Crystal, Symmetry, Case, Functional, Heat of formation [eV per atom]
orthorhombic CuV8O20, Amm2, -, r²SCAN, -2.4
monoclinic CoZn2In, P2_1/c, -, r²SCAN, 0.0
triclinic AgCuPdO2, P-1, -, r²SCAN, -0.5
cubic ScMn7Co16Si8, Fm-3m, -, r²SCAN, -0.5
orthorhombic LaGa2P3, Pmc2_1, -, r2SCAN+rVV10, -0.8
orthorhombic Mn2IrAl, Cmcm, -, r²SCAN, -0.6
monoclinic FeInMoO6, P2_1, -, r2SCAN+U, -1.8
trigonal V2Cr3Si, P-3m1, -, r²SCAN, -0.2
orthorhombic MnFe2Pd, Immm, -, r²SCAN, -0.1
triclinic Cu3Si2Bi3, P1, -, r2SCAN+rVV10, 0.0
Hg5W18O54, P-62m, -, r²SCAN, -2.1
orthorhombic BiAuHfTe4, Pmn2_1, -, r2SCAN+rVV10, -0.5
V2RuAg, P4/nmm, -, r²SCAN, -0.1
tetragonal GeMoO5, P4/n, spin polarization neglected, r2SCAN+rVV10, -1.9
triclinic Mn8Si, P1, -, r²SCAN, -0.1
tetragonal Ti3Fe2N2, I4/mmm, -, r²SCAN, -1.1
triclinic Cu2ZrGeO6, P1, -, r²SCAN, -1.8
triclinic Na4WO5, P-1, -, r²SCAN, -2.2
monoclinic Zr2O3(CO3), P2_1/c, -, r2SCAN+rVV10, -3.0
ScVGe, P4/nmm, -, r²SCAN, -0.7
tetragonal V2CuSn, I4/mcm, -, r²SCAN, 0.0
Ag2Zn3O4, Cc, -, r²SCAN, -1.1
hexagonal KBa2BiFe4O10, P6_3mc, -, r²SCAN, -2.0
rhombohedral CrTiN2, R-3m, -, GGA-PBEsol, -1.2
cubic K2VMnH6, Fm-3m, -, r²SCAN, -0.2
N2Se2SCl, Pbca, -, HSE06+D3, 0.3
tetragonal Fe6IrPd4Pt, P4/mmm, -, r²SCAN, -0.1
CuIn2Si2N5, C2, -, r²SCAN, -0.5
monoclinic Y2ZrGeTe6, C2, -, r2SCAN+rVV10, -1.1
hexagonal Ti2N2S, P6_3/mmc, -, r²SCAN, -1.6
tetragonal Sr3RhO5, P4/mbm, -, r²SCAN, -2.4
CsFe2P4, I4/mmm, -, r²SCAN, -0.2